* Al5 Ti2 W11 [P2/m]: r2SCAN shear modulus μ 77 GPa, Young's modulus E 204 GPa
* Hf1 In1 Pt2 [Fm3̄m]: PBEsol shear modulus μ 30 GPa, Young's modulus E 86 GPa